First-principles data

Calculations on NiCuRu in No. 156 with PET-OMat-S (machine-learned potential) yield a formation energy per atom of 0.2 eV atom⁻¹. Calculations on rock-salt ScS in Fm-3m with PET-OMAD-S (machine-learned potential) yield a formation energy per atom of -2.0 eV atom⁻¹. As measured, it has a formation enthalpy of -413 kJ/mol (NaCl type, 298 K). Calculations on NaSnN in P63mc with DFT (LDA) yield a formation energy per atom of -0.3 eV atom⁻¹. Calculations on TiIn2 in I4/mmm with DFT-PBE yield a formation energy per atom of 0.0 eV atom⁻¹. Calculations on AuAg2In in No. 164 with DFT (LDA) yield a formation energy per atom of 0.0 eV atom⁻¹. Calculations on HfTa2C3 in I4/mmm with DFT (LDA) yield a formation energy per atom of -0.9 eV atom⁻¹. Calculations on Sc2AlC2 in No. 139 with DFT-PBE yield a formation energy per atom of -0.5 eV atom⁻¹. Calculations on GaAlSb2 in No. 166 with DFT-PBE (remark: doubtful: it includes the strain energy of another functional's geometry) yield a formation energy per atom of 0.0 eV atom⁻¹. Calculations on VZrCSi in No. 123 with DFT-PBEsol yield a formation energy per atom of -0.2 eV atom⁻¹. With PET-OMAD-S (machine-learned potential), we obtain for TiAg2Al in No. 99 a formation energy per atom of -0.2 eV atom⁻¹. Calculations on BeCu2S2 in No. 139 with DFT-r2SCAN yield a formation energy per atom of 0.2 eV atom⁻¹. With DFT-PBE, we obtain for Nb3WAl2C2 in No. 156 a formation energy per atom of -0.5 eV atom⁻¹. Calculations on TaTi3C4 in Pm-3m with DFT-PBEsol yield a formation energy per atom of -0.9 eV atom⁻¹. With DFT-r2SCAN, we obtain for ZrWTi2Ge4 in No. 119 a formation energy per atom of -0.3 eV atom⁻¹. With DFT-PBEsol, we obtain for Ti2RuAl in No. 123 a formation energy per atom of -0.5 eV atom⁻¹. Calculations on TaWCo6 in No. 187 with DFT-PBE yield a formation energy per atom of -0.2 eV atom⁻¹. With MACE-MPA-0 (machine-learned potential), we obtain for InGaNAs in No. 25 (remark: doubtful: it relaxed to a cell whose proportions differ from the given one's by over 8%) a formation energy per atom of -0.1 eV atom⁻¹. With DFT-PBEsol, we obtain for zinc telluride in No. 160 a formation energy per atom of -0.4 eV atom⁻¹. Measurements on ZnTe (F-43m) find a formation enthalpy of -117.6 kJ/mol. Calculations on HfZrTi2N4 in No. 123 with DFT-r2SCAN yield a formation energy per atom of -1.9 eV atom⁻¹. With DFT-PBEsol, we obtain for MgZnO2 in R-3m a formation energy per atom of -2.1 eV atom⁻¹. With DFT-PBEsol, we obtain for half-Heusler HfNiSi a formation energy per atom of -0.9 eV atom⁻¹. Calculations on WGeSi in I4mm with DFT (LDA) (remark: doubtful: it includes the strain energy of another functional's geometry) yield a formation energy per atom of -0.2 eV atom⁻¹. Calculations on TiNb2N3 in No. 187 with MACE-MPA-0 (machine-learned potential) yield a formation energy per atom of -1.2 eV atom⁻¹. With DFT-PBEsol, we obtain for CsK3F4 in No. 221 a formation energy per atom of -2.7 eV atom⁻¹.